{"formula": "CaAlNbO5", "sg": "C2/c", "xc": "r2SCAN", "3p-projected electron count per Al site in the occupied bands": 0.7, "mean energy of the filled aluminum 3p states measured from the valence band edge [eV]": -3.00, "4d-projected electron count per Nb site in the occupied bands": 2.5, "mean energy of the filled niobium 4d states measured from the valence band edge [eV]": -3.56, "2p-projected electron count per O site in the occupied bands": 5.1, "mean energy of the filled oxygen 2p states measured from the valence band edge [eV]": -1.98}